Calculated properties

compound; symmetry; case; method; remark; surface energy per unit area [J/m2]
SrAu2In; P63/mmc; (10-10) surface, 4.1 Å film; r²SCAN+SOC; doubtful: it includes the strain energy of another functional's geometry; 0.95